When BiSnLa$_4$Te$_2$ in P2/m is calculated with r2SCAN+rVV10, the K$_0$ is 54 GPa.
We ran r2SCAN on In$_6$Ba in P4/nbm and found that its computed band gap is 0.00 eV.
We ran r2SCAN on RhNi$_2$Ge in P4/mmm and found that its magnetic moment on the nickel atom is 0.48 μ_B and its magnetic moment on the rhodium atom is 0.16 μ_B.
When Zn$_4$Pt$_3$ in R$\bar{3}$m is calculated with r2SCAN, the average partial charge on platinum by Bader partitioning is -0.81 e and the average partial charge on zinc by Bader partitioning is 0.61 e.
We ran r2SCAN on RhLaN$_3$ in Cmmm and found that its average Bader volume of La is 19.0 Å^3, its average Bader volume of Rh is 16.7 Å^3 and its average Bader volume of N is 11.5 Å^3.
When Al$_4$PtPd$_3$La$_2$ in P$\bar{4}$m2 is calculated with r2SCAN, the reflectance at a wavelength of 450 nm is 48 %, the reflectance at a wavelength of 550 nm is 60 %, the reflectance at a wavelength of 633 nm is 62 % and the reflectance at a wavelength of 650 nm is 62 %.
We ran r2SCAN on Hf2RuIn in P4/mmm and found that its principal component of the electric field gradient at the hafnium site is 4.27 ×10²¹ V/m², its EFG asymmetry (Hf) is 0.00, its absolute value of the nuclear quadrupole coupling constant of hafnium is 348 MHz, its max. NQR freq. (Hf) is 74.5 MHz, its principal component of the electric field gradient at the ruthenium site is 3.23 ×10²¹ V/m² and its EFG asymmetry (Ru) is 0.00.
We ran r2SCAN+rVV10 shifted to the HSE06 gap on ordered Mg$_{0.75}$Cd$_{0.25}$Br$_2$ in R$\bar{3}$m and found that its ordinary index n$_o$ at 589 nm (E ⊥ c) is 1.92 and its n$_c$(589 nm) is 1.88.
We ran r2SCAN on Ba3Ti4Ta4O21 in C2/c and found that its atomic volume is 13.1 Å³ per atom.
We ran HSE06 on Sr$_2$RaPo$_3$ in P$\bar{3}$m1 and found that its computed minimum direct energy gap is 2.24 eV, its computed energy gap including spin-orbit interaction is 1.36 eV and its computed minimum vertical band gap in the presence of SOC is 1.43 eV.
When FeGdON in Pca2$_1$ is calculated with r2SCAN, the atomic volume is 14.7 Å³ per atom.
When Ti3Ir4Al in Pmma is calculated with r2SCAN, the average partial charge on titanium by Bader partitioning is 1.57 e, the average partial charge on iridium by Bader partitioning is -1.69 e and the average partial charge on aluminum by Bader partitioning is 2.06 e.
When TaTi$_3$ in Pmm2 is calculated with r2SCAN, the interband contribution to ε$_2$ at 3 eV is 19 and the interband contribution to ε$_2$ at 5 eV is 10.
When IrFeHf$_2$ in Fm$\bar{3}$m is calculated with r2SCAN (remark: metallic, and in good metals electrons carry most of the heat), the B/G is 2.50, the v$_l$ is 4.37 km s⁻¹, the transverse elastic wave velocity v$_t$ is 2.23 km s⁻¹, the average elastic wave velocity v$_m$ is 2.50 km s⁻¹, the Debye temperature is 291 K and the glass limit of κ$_{lat}$ is 0.75 W/m-K.
We ran r2SCAN+rVV10 on AuYEuTe$_3$ in Cmcm and found that its magnetic moment is 1.17 μB per atom.
We ran r2SCAN + SOC on rubidium guanidinate (CH$_4$N$_3$Rb) in Pnma and found that its magnitude of the valence-band spin splitting is 0.00 meV, its valence-band spin-splitting strength α$_v$ is 0.00 eV Å, its spin splitting of the conduction band is 0.00 meV and its conduction band spin splitting parameter α$_c$ is 0.00 eV Å.
When ZnMn$_4$Mo in F$\bar{4}$3m is calculated with r2SCAN, the average partial charge on molybdenum by Bader partitioning is 0.19 e, the average partial charge on manganese by Bader partitioning is -0.06 e and the average partial charge on zinc by Bader partitioning is 0.04 e.
When PtFe$_5$ in P4/mmm is calculated with r2SCAN, the atomic volume is 12.5 Å³ per atom.
We ran r2SCAN on Ca6Pd5Cu in Immm and found that its Ca 3d PDOS at E$_F$ (states/eV/Ca atom) is 0.22, its Pd 4d PDOS at E$_F$ (states/eV/Pd atom) is 0.090 and its Cu 3d PDOS at E$_F$ (states/eV/Cu atom) is 0.038.
When C$_{14}$H$_{14}$Cl$_4$O in P$\bar{1}$ is calculated with r2SCAN+rVV10 shifted to the HSE06 gap, the E$_{onset}$ (direct absorption, α = 1/μm) is 6.05 eV, the computed absorption edge offset above E$_g$ is 1.06 eV, the E$_{onset}$ (direct absorption, α = 10/μm) is 6.99 eV, the α$_{direct}$ at λ = 589 nm is 0.00 per μm and the theoretical maximum power conversion efficiency of a 0.5 μm thick solar cell from direct absorption is 0.0 %.
When PaLi$_2$K$_2$Te$_4$ in C2/m is calculated with HSE06, the computed minimum direct energy gap is 2.12 eV.
We ran r2SCAN on AlCo$_2$Si in P4/mmm and found that its Re ε$_r$ at 633 nm wavelength is 7.4 and its imaginary permittivity ε″ at 633 nm is 9.1.
We ran r2SCAN on NiSrGe$_3$ in I4mm and found that its principal component of the electric field gradient at the strontium site is 1.38 ×10²¹ V/m², its EFG asymmetry (Sr) is 0.00, its absolute value of the nuclear quadrupole coupling constant of strontium is 10.2 MHz, its max. NQR freq. (Sr) is 1.69 MHz, its principal component of the electric field gradient at the nickel site is -2.10 ×10²¹ V/m² and its EFG asymmetry (Ni) is 0.00.
When K2Pt(H2O2)(CN)4 in C2/c is calculated with r2SCAN, the electronic band gap at the r2SCAN level without SOC is 1.75 eV.
We ran r2SCAN on RhBi$_2$NaO$_6$ in R3 and found that its in-plane electron effective mass m*$_{ab}$ is 1.2 m₀ and its m$_e$*[001] is 1.5 m₀.
When AgCu$_3$ in Pmma is calculated with r2SCAN, the Re ε$_r$ at 633 nm wavelength is -11 and the imaginary permittivity ε″ at 633 nm is 6.2.
When Cs$_2$Sb$_2$B$_2$O$_7$ in P$\bar{3}$m1 is calculated with HSE06, the computed minimum direct energy gap is 4.43 eV, the computed energy gap including spin-orbit interaction is 4.18 eV and the computed minimum vertical band gap in the presence of SOC is 4.42 eV.
When ZnPtPd$_6$ in Fm$\bar{3}$m is calculated with r2SCAN, the Re ε$_r$ at 633 nm wavelength is -15 and the imaginary permittivity ε″ at 633 nm is 14.
We ran r2SCAN on RhCeAs in Pnma and found that its magnetic moment is 0.00 μB per atom.
When Zn$_6$Au$_5$Pd in Cmmm is calculated with r2SCAN, the average Bader volume of Pd is 17.1 Å^3, the average Bader volume of Au is 19.8 Å^3 and the average Bader volume of Zn is 11.3 Å^3.
When Al$_5$Sr$_5$Ge in P$\bar{6}$m2 is calculated with r2SCAN, the mean imaginary dielectric constant ε₂ due to interband transitions at wavelengths of 800 to 2500 nm is 24.
When CuSrK$_2$Cl$_5$ in Cmc2$_1$ is calculated with r2SCAN+rVV10 shifted to the HSE06 gap, the refractive index at 589 nm for light polarized along a is 1.72, the n$_b$(589 nm) is 1.69 and the n$_c$(589 nm) is 1.68.